transition-state theory on r2SCAN+rVV10 gives the reaction Ge-Se + NH3 → Ge-NH2 + H-Se of one molecule with one Ge-Se bond in amorphous GeSe2 (at one 2.4 Å bond picked for a low product, with the attacked Ge bonded to 4 Se, and the leaving Se to 1 Se and 1 Ge at an angle of 108° to the bond) (remark: not checked against measurements; a learned potential made the glass; the highest of 2 saddles; a higher saddle may lie on the way; no tunnelling or back reaction) a log10 of the pre-exponential factor in s⁻¹ at 900 °C, including the zero-point contribution of 12.5.